MACE-MPA-0 (machine-learned potential) gives orthorhombic TlNbS3 (space group Pnma) (remark: doubtful: it relaxed to a cell whose proportions differ from the given one's by over 8%) a V/N of 24 Å^3/atom.
MACE-MPA-0 (machine-learned potential) predicts that orthorhombic Re3Ru5 (space group Pmm2) has a ΔE_f of 0.0 eV/atom.
PBE+U predicts that Na2MnGeO4 (space group Pc) has a magnetization M of 0.6 μB/atom.
vdW-DF-C09 gives trigonal Zr2WMoS8 (space group P3m1) (at a pressure of 2 GPa) (remark: doubtful) an electronic density of states near the Fermi level (within about 0.4 eV) of 0.167 states/eV per atom.